Crystal, Space group, System, Theory, Surface energy [J/m²]
RbAgPS3(011) surface, "P-1, no. 2", -, r²SCAN, 0.1
Bi2TeSe2(301) surface, "Pnma, no. 62", -, r2SCAN+rVV10, 0.3
Ti4MoRe5(101) surface, "P4/mmm, no. 123", -, r²SCAN, 3.3
ZrNi4Pt, F-43m, (311) surface, r²SCAN, 2.4